Calculations on the band of the Ge-Si stretch of SiH2 bonded to Ge and Si (mixed with the motion of the slab's own bonds; one mode per cell) at the reacting site after the step Si2H6(g) → Si2H5* + H* (at the two atoms of one dimer (bare Si and bare Ge)) on pristine Si(001)(2×1) (cell covering 2.4 square nanometres) with rev-vdW-DF2 (remark: not checked against measurements; the product may have lower forms) yield an IR intensity per cell with the field normal to the surface of 0.0 km/mol. Calculations on the band of the O-H stretch of weakly hydrogen-bonded OH bonded to Si (3 modes per cell) at the reacting site before the step O-H* + Hf(OMe)4 → O-Hf(OMe)3* + MeOH on OH-terminated α-cristobalite SiO2(101) with 4.9 single Si-OH groups per nm² (cell covering 1.6 square nanometres) with PBEsol (remark: not checked against measurements) yield an IR intensity per cell with the field normal to the surface of 43 km/mol. With PBEsol, we obtain for the band of the N-C stretch of CH2 bonded to C and N (mixed with the rock of CH3 bonded to N; rock of CH3 bonded to C; the 2nd highest in wavenumber of 3 such; 2 modes per cell) at the reacting site after the step Hf(NEtMe)4 → Hf(NEtMe)3* + NEtMe* on clean β-Si3N4(0001) surface (cell covering 1.5 square nanometres) (remark: not checked against measurements; the product may have lower forms) an IR intensity per cell with the field normal to the surface of 41 km/mol.